optB88-vdW gives Co3Ni4Ag [P2/m, no. 10] (on the lattice of Co3Ni4Cu) an electronic DOS in a window of about ±0.2 eV centered on the Fermi energy of 1.231 states/eV per atom, a spin polarization near the Fermi level of -73.85 % and a max. atomic spin moment ms of 1.627 Bohr magnetons.

WC predicts that PbHg3Se2Te2 [Pm, no. 6] (remark: doubtful: it includes the strain energy of another functional's geometry) has a ΔEf of -0.16 eV atom⁻¹.

PBE gives hcp Cu a length of lattice vector a of 2.571 Å, a cell length c of 4.195 Å, a theoretical density of 8.788 g cm⁻³, an average nearest-neighbor distance of 2.570 Å, a shortest bond length from Cu to its first coordination sphere of 2.570 Å and a distance from Cu to its farthest first-shell neighbor of 2.571 Å. Experiment gives Cu (Fm-3m) a density of 8900 kg/m³ (300 K).

r2SCAN predicts that Cu6AuSn [P4/mmm, no. 123] has a ΔEf of 0.01 eV atom⁻¹.

PBEsol gives GdYbAl2O6 [P-3m1, no. 164] (at 2.5 GPa) (remark: 4f moments left out) a net spin moment of 0.70 μ_B/atom.

PBE predicts that ordered Ge2.5Si0.5N4 [F-43m, no. 216] has an orientationally averaged effective hole mass (harmonic average) of 0.707 m_0.

r2SCAN gives spinel CdIn2Se4 [Fd-3m] a VRH shear modulus G of 18.66 GPa, a polycrystalline Young's modulus (Hill) of 50.79 GPa, an elastic tensor component C11 of 71.86 GPa, an elastic tensor component C12 of 55.27 GPa and an elastic tensor component C44 of 31.83 GPa.

PBE gives Nb2C [P-3m1, no. 164] (-1% biaxial strain in the (0001) plane) an atomic volume of 14.1 Å³/atom.

PBE gives MnCoB8 [P2/m, no. 10] a shortest bond length from Mn to its first coordination sphere of 2.011 Å and a distance from Mn to its farthest first-shell neighbor of 2.266 Å.

r2SCAN gives Sr2TiRuO6 [P4/mmm] (+1.2% biaxial strain in the (100) plane) an electronic DOS in a window of about ±0.2 eV centered on the Fermi energy of 0.133 states/eV per atom, a spin polarization near the Fermi level of -86.05 %, a max. atomic spin moment ms of 1.432 Bohr magnetons, an E(ε) − E(0) of 3.811 meV atom⁻¹ and an average in-plane stress (σxx + σyy)/2 (tensile > 0) of 4.548 GPa.

PET-MAD-S 1.6 (machine-learned potential) gives ZrS2 [Fm-3m, no. 225] an atomic volume of 20.3 Å³/atom.

PBE predicts that ErPrMn4Co13 [Cm] has an atomic volume of 13.2 Å³/atom.

rev-vdW-DF2 predicts that SrTiPt2Ga2 [Imm2, no. 44] (at 0.5 GPa) has an atomic volume of 19.7 Å³/atom.

SevenNet-l3i5 (machine-learned potential) gives CaTi2GeO6 [Fm-3m, no. 225] an atomic volume of 11.7 Å³/atom.

PBE gives hexagonal WC [P-6m2, no. 187] (-1.5% biaxial strain in the (0001) plane) an electronic DOS in a window of about ±0.2 eV centered on the Fermi energy of 0.132 states/eV per atom, an E(ε) − E(0) of 13.33 meV atom⁻¹ and an average in-plane stress (σxx + σyy)/2 (tensile > 0) of -13.92 GPa.

PBEsol gives ordered Sn0.5Ge0.5O2 [Cmmm, no. 65] (+2% biaxial strain in the (001) plane) an atomic volume of 11.1 Å³/atom.